Within r2SCAN+rVV10, La4AuAsSe2 (P2/m) is found to have an ε2^inter(0.5 eV) of 41, an ε2^inter(0.75 eV) of 31, an ε2^inter(1 eV) of 16, an ε2^inter(1.25 eV) of 13, an ε2^inter(1.5 eV) of 10 and an ε2^inter(2 eV) of 3.4. Within DFT (r2SCAN), La3Sn5Tl2 (Cmmm) is found to have an ε2^inter(0.5 eV) of 87, an ε2^inter(0.75 eV) of 59, an ε2^inter(1 eV) of 43, an ε2^inter(1.25 eV) of 33, an ε2^inter(1.5 eV) of 28 and an ε2^inter(2 eV) of 20. Within DFT (r2SCAN), Ir3Nb12Ta (Pmmm) is found to have an ε2^inter(0.5 eV) of 108, an ε2^inter(0.75 eV) of 82, an ε2^inter(1 eV) of 67, an ε2^inter(1.25 eV) of 53, an ε2^inter(1.5 eV) of 45 and an ε2^inter(2 eV) of 37. La6NP2Te3 (C2/m) was studied in r2SCAN+rVV10, where its ε2^inter(0.5 eV) equals 13, its ε2^inter(0.75 eV) equals 6.9, its ε2^inter(1 eV) equals 8.7, its ε2^inter(1.25 eV) equals 6.7, its ε2^inter(1.5 eV) equals 3.0 and its ε2^inter(2 eV) equals 2.7. Within DFT (r2SCAN), InPt5Zn4 (P4/mmm) is found to have an ε2^inter(3 eV) of 12 and an ε2^inter(5 eV) of 6.8. NiTi3 (Cmcm) was studied in DFT (r2SCAN), where its ε2^inter(3 eV) equals 20 and its ε2^inter(5 eV) equals 8.4. Within DFT (r2SCAN), Ca3AgAl3Si2 (P-62m) is found to have an ε2^inter(3 eV) of 17 and an ε2^inter(5 eV) of 5.9. Within DFT (r2SCAN), Mg2InGa2 (P4/mbm) is found to have an ε2^inter(0.5 eV) of 122, an ε2^inter(0.75 eV) of 72, an ε2^inter(1 eV) of 85, an ε2^inter(1.25 eV) of 59, an ε2^inter(1.5 eV) of 34 and an ε2^inter(2 eV) of 16. C (R-3m) was studied in r2SCAN+rVV10, where its ε2^inter(0.5 eV) equals 16, its ε2^inter(0.75 eV) equals 12, its ε2^inter(1 eV) equals 8.4, its ε2^inter(1.25 eV) equals 7.5, its ε2^inter(1.5 eV) equals 6.6 and its ε2^inter(2 eV) equals 5.5. As3MgRh4Sr2 (P-4m2) was studied in DFT (r2SCAN), where its ε2^inter(0.5 eV) equals 55, its ε2^inter(0.75 eV) equals 43, its ε2^inter(1 eV) equals 33, its ε2^inter(1.25 eV) equals 23, its ε2^inter(1.5 eV) equals 17 and its ε2^inter(2 eV) equals 16. Within DFT (r2SCAN), AsGaLaNiRh (P4/nmm) is found to have an ε2^inter(0.5 eV) of 62, an ε2^inter(0.75 eV) of 35, an ε2^inter(1 eV) of 23, an ε2^inter(1.25 eV) of 16, an ε2^inter(1.5 eV) of 17 and an ε2^inter(2 eV) of 15. Ca2GeNi3 (R-3m) was studied in DFT (r2SCAN), where its ε2^inter(0.5 eV) equals 88, its ε2^inter(0.75 eV) equals 72, its ε2^inter(1 eV) equals 32, its ε2^inter(1.25 eV) equals 27, its ε2^inter(1.5 eV) equals 19 and its ε2^inter(2 eV) equals 9.5. Co4Fe2GaSi (R-3m) was studied in DFT (r2SCAN), where its ε2^inter(3 eV) equals 14 and its ε2^inter(5 eV) equals 6.5. Within DFT (r2SCAN), Al5CuPt6 (Immm) is found to have an ε2^inter(0.5 eV) of 107, an ε2^inter(0.75 eV) of 52, an ε2^inter(1 eV) of 27, an ε2^inter(1.25 eV) of 15, an ε2^inter(1.5 eV) of 11 and an ε2^inter(2 eV) of 8.6. Within DFT (r2SCAN), ordered Ba0.5Ca0.5 (Pmma) is found to have an ε2^inter(3 eV) of 3.2 and an ε2^inter(5 eV) of 2.4. Y2Pt3CuGa4 (P-4m2) was studied in DFT (r2SCAN), where its ε2^inter(3 eV) equals 7.7 and its ε2^inter(5 eV) equals 7.7. Within DFT (r2SCAN), HfSiZr (Ima2) is found to have an ε2^inter(0.5 eV) of 45, an ε2^inter(0.75 eV) of 33, an ε2^inter(1 eV) of 28, an ε2^inter(1.25 eV) of 25, an ε2^inter(1.5 eV) of 23 and an ε2^inter(2 eV) of 19. Au4CuLaMg2 (R-3m) was studied in DFT (r2SCAN), where its ε2^inter(3 eV) equals 11 and its ε2^inter(5 eV) equals 4.6. Within DFT (r2SCAN), Pd2Pt6Rh (C2/m) is found to have an ε2^inter(0.5 eV) of 156, an ε2^inter(0.75 eV) of 68, an ε2^inter(1 eV) of 42, an ε2^inter(1.25 eV) of 30, an ε2^inter(1.5 eV) of 24 and an ε2^inter(2 eV) of 16. FeMo2Ni3 (P63/mmc) was studied in DFT (r2SCAN), where its ε2^inter(0.5 eV) equals 64, its ε2^inter(0.75 eV) equals 62, its ε2^inter(1 eV) equals 52, its ε2^inter(1.25 eV) equals 54, its ε2^inter(1.5 eV) equals 50 and its ε2^inter(2 eV) equals 36. Y2SnSi (P21/m) was studied in DFT (r2SCAN), where its ε2^inter(3 eV) equals 15 and its ε2^inter(5 eV) equals 9.9. Sr2Pd4In3Ga (P-4m2) was studied in DFT (r2SCAN), where its ε2^inter(3 eV) equals 5.1 and its ε2^inter(5 eV) equals 4.6. NiPdSi2 (Pmc21) was studied in DFT (r2SCAN), where its ε2^inter(3 eV) equals 14 and its ε2^inter(5 eV) equals 11. Within DFT (r2SCAN), CoNiY (P-6m2) is found to have an ε2^inter(3 eV) of 15 and an ε2^inter(5 eV) of 4.9.